crystal & space group & system & functional & remark & result \\
\hline
NiZn$_2$Si & No. 119 & - & r2SCAN & - & lowest optical phonon at the zone centre (negative if imaginary) 131.3 cm⁻¹ \\
ordered WTiGe$_{0.5}$Si$_{3.5}$ & No. 99 & - & HSEsol & - & volume 13.6 Å³ per atom \\
SrMgTl$_2$Cl$_6$ & No. 148 & - & r2SCAN & doubtful & hole mass (harmonic mean over directions) 3.050 m_e \\
Mg$_2$RhAu$_4$ & No. 139 & - & HSEsol & - & computed band gap 0.00 eV \\
RbNbSe$_3$ & No. 36 & (001) plane strained biaxially by +1% & SevenNet-l3i5 (machine-learned potential) & without LO-TO splitting & top optical phonon 297 cm⁻¹ \\
Sc$_2$CrS$_4$ & No. 12 & - & r2SCAN & - & mean distance from the Cr site to its 6 nearest neighbours 2.551 Å \\
ordered Zn$_{0.25}$Cd$_{0.75}$CN$_2$ & No. 166 & - & PBEsol & - & transverse speed of sound in a polycrystal 2.337 km/s; elastic Debye temperature 339.4 K \\
K$_5$AuBi$_2$ & No. 166 & - & MACE-MPA-0+D3(BJ) (machine-learned potential) & without LO-TO splitting & top optical phonon 148 cm⁻¹ \\
MnHfCl$_6$ & No. 148 & - & HISS & - & net moment 0.62 μB per atom \\
LiFeF$_6$ & No. 148 & shear strain of +3.6% between the [0001] and [11$\bar{2}$0] directions & PBEsol0 & - & net moment 0.38 μB per atom \\
Cu$_2$AlSi & No. 225 & - & r2SCAN & without LO-TO splitting & top optical phonon 244 cm⁻¹ \\
Cs$_2$SrH$_4$ & No. 139 & - & PBEsol+SOC & without LO-TO splitting & top optical phonon 1099 cm⁻¹ \\
silver lanthanum molybdate & No. 82 & (001) plane strained biaxially by +3% & SevenNet-l3i5 (machine-learned potential) & - & energy relative to the unstrained cell 7.654 meV/atom; mean in-plane stress, positive in tension 2.604 GPa \\
AlBN$_2$ & No. 115 & - & PBEsol & without LO-TO splitting & top optical phonon 939 cm⁻¹ \\
Ta$_2$Se & No. 129 & uniaxial [110] strain of -1.6% & PBEsol & - & density of states within about 0.2 eV of the Fermi level 0.683 states/eV per atom \\
PbCaF$_4$ & No. 141 & - & MS0 & - & mean electron mass 0.93 electron masses \\